Al$_9$Co$_4$Hf$_{11}$ [Cmmm] by r²SCAN → Hf 5d orbital occupancy per atom 3.2, occupied Hf 5d band center relative to the Fermi level -2.41 eV, Co 3d orbital occupancy per atom 7.8, occupied Co 3d band center relative to the Fermi level -2.38 eV, Al 3p orbital occupancy per atom 2.3, occupied Al 3p band center relative to the Fermi level -3.13 eV
Ca2As [I4/mmm] by r²SCAN+rVV10 → average Bader charge of Ca 1.28 e, average Bader charge of As -2.15 e
Li2HfTiIr2Sn2 [P-4m2] by r²SCAN → m$_e$* (DOS) 1.0 m0, N$_c$ at 300 K 2.6e+19 cm^-3, gap to the next-higher conduction band 0.24 eV, m$_h$ 0.76 m0, hole density-of-states effective mass 1.4 m0, effective density of states for holes at T = 300 K 4e+19 cm^-3
TaV4Ru5 [P4/mmm] by r²SCAN → unscreened Drude ħω_p 4.28 eV, minimum unscreened plasma energy over polarizations 2.54 eV, ħω of the lowest plasmon 10.60 eV, fraction of incident sunlight absorbed by an opaque specimen 37 %, T$_{vis}$ of a 10 nm film 10 %, hyperbolic window width 0.00 eV
CsYUSe5 [Cmcm] by r²SCAN+rVV10 → E_above_hull 0.0 meV/atom, cohesive energy E$_c$ 4.73 eV/atom, theoretical density 5.82 g/cc, formation energy per atom including spin-orbit coupling -1.646 eV/atom
Pt9Ga3B4 [P-62c] by r²SCAN → unscreened Drude ħω_p 3.76 eV, minimum unscreened plasma energy over polarizations 2.52 eV, ħω of the lowest plasmon 20.89 eV, fraction of incident sunlight absorbed by an opaque specimen 46 %, T$_{vis}$ of a 10 nm film 23 %, hyperbolic window width 0.00 eV
Cd$_2$CuCs$_3$F$_9$ [C2/m] by r²SCAN+U → heat of formation -2.61 eV/atom
AlNi$_4$Ge [Pmc2$_1$] by r²SCAN → main component V$_{zz}$ of the EFG tensor at Al 1.42 ×10²¹ V/m², asymmetry parameter of the electric field gradient at Al 0.34, Al quadrupolar coupling constant C$_Q$ (absolute value) 5.04 MHz, max. NQR freq. (Al) 1.48 MHz, main component V$_{zz}$ of the EFG tensor at Ge 6.64 ×10²¹ V/m², asymmetry parameter of the electric field gradient at Ge 0.10
NiSbSe [Pmn2$_1$] by r²SCAN → average Bader volume of Ni 12.6 Å^3, average Bader volume of Sb 23.1 Å^3, average Bader volume of Se 23.0 Å^3
LaMg2Au2Zn2 [R-3m] by r²SCAN → average Bader charge of La 1.56 e, average Bader charge of Mg 1.51 e, average Bader charge of Au -2.12 e, average Bader charge of Zn -0.17 e
Ba6Pd3Ag [P21/m] by r²SCAN → barium 5d density of states at the Fermi energy per eV per barium atom 0.73, palladium 4d density of states at the Fermi energy per eV per palladium atom 0.046, silver 4d density of states at the Fermi energy per eV per silver atom 0.021
Pu$_3$CrTl$_2$O$_{12}$ [C2/m] by r²SCAN shifted to the HSE06 gap → RI at 589 nm (57° from the c axis) 2.81, index of refraction at 26° to the a-axis for a wavelength of 589 nm 3.10, real part of the refractive index for E ∥ b at 589 nm 3.31